Computed values

Compound & Symmetry & Case & Method & Remark & Substitution energy E$_{sub}$ [eV] \\
\hline
trigonal Hf-Co-Zn compound Hf$_3$Co$_2$Zn$_3$ & #157 & nickel substituting for cobalt, on 1 of 6 sublattice sites & PBEsol & - & -0.13 \\
cubic V-Rh compound V$_7$Rh & #229 & iron substituting for rhodium, on 1 of 4 sublattice sites & PET-OMat-S (machine-learned potential) & - & 0.66 \\
orthorhombic copper cadmium tin sulfide Cu$_2$CdSnS$_4$ & #31 & phosphorus substituting for sulfur (site 1 of 3), on 1 of 16 sublattice sites & r2SCAN+D3(BJ) & - & 1.41 \\
trigonal HfSe$_2$Te$_2$Zr & #164 & bismuth substituting for selenium (next to 3 Hf), on 1 of 16 sublattice sites & HSE06+D3(BJ) & doubtful: it includes the strain energy of another functional's geometry & 2.77 \\
cubic Ti-Mo-Mn compound TiMoMn$_4$ & #216 & cadmium substituting for manganese, on 1 of 16 sublattice sites & LDA & doubtful: it includes the strain energy of another functional's geometry & 2.40 \\
orthorhombic gallium aluminum antimonide Ga$_5$AlSb$_6$ & #25 & tin substituting for gallium (site 2 of 3), on 1 of 10 sublattice sites & mBEEF & doubtful: it includes the strain energy of another functional's geometry & 0.94 \\
CsBi2Br7 & P-1 & Pb substituting for Bi (site 2 of 2), 1 in 8 & MS0 & doubtful: it includes the strain energy of another functional's geometry & 0.72 \\
Ga2AsSb & Pmn21 & Ge substituting for Ga (site 3 of 4), 1 in 16 & PET-OMAD-S (machine-learned potential) & - & 0.74 \\
Ge & P43212 & Nb substituting for Ge (site 2 of 2), 1 in 24 & OFR2 & doubtful: it includes the strain energy of another functional's geometry & 2.27 \\
tetragonal Sc-Ni-Al compound ScNi$_5$Al$_4$ & #123 & manganese substituting for nickel (14-fold site), on 1 of 20 sublattice sites & SevenNet-0 (machine-learned potential) & - & 0.72 \\
fergusonite NbO$_4$Y & - & lanthanum substituting for niobium, on 1 of 4 sublattice sites & AM05 & doubtful: it includes the strain energy of another functional's geometry & 3.59 \\
orthorhombic Ti-Ta-Pt-Al compound TiTaPtAl$_3$ & #38 & gold substituting for platinum, on 1 of 6 sublattice sites & WC & doubtful: it includes the strain energy of another functional's geometry & 0.87 \\